[DFT-HSE06] H interstitial at the interface of coherently strained Si0.5Ge0.5 on Si(001), bonded to 2 Si (charge +1) or 1 Si (charge -1), 1.4 Å into Si from interface 1 (remark: one site in one model; this method missed its lab check): defect transition level (+1/-1) above EV of Si0.5Ge0.5 = 0.21 eV, E_CBM(Si0.5Ge0.5) − ε(+1/-1) = 0.53 eV, energy of the +1/-1 charge transition level above the valence-band maximum of silicon = 0.72 eV, EC − Et (+1/-1, Si) = 0.41 eV
[DFT-HSE06] SiO2/Si0.5Ge0.5(001) interface with the Si0.5Ge0.5 strained to Si, Si dangling bond (backed by two Si and one Ge, a centre of the Pb family) near the interface, depth in Si0.5Ge0.5 = 0.9 Å, relative to interface 1 (remark: one site in one model; one charge is only metastable; this method failed its lab check on Si and SiC): defect transition level (+1/0) above EV of Si0.5Ge0.5 = -0.37 eV, E_CBM(Si0.5Ge0.5) − ε(+1/0) = 1.11 eV, Et − Ev (+1/0), a-SiO2 = 3.62 eV, EC − Et (+1/0, a-SiO2) = 3.85 eV